Calculated properties

ordered Cs0.625Na0.375Te (space group No. 8); SG4 (remark: doubtful: the cell and its end members may not have kept one structure); alloy formation enthalpy from the Pbam parent compounds NaTe and CsTe 15.27 meV per atom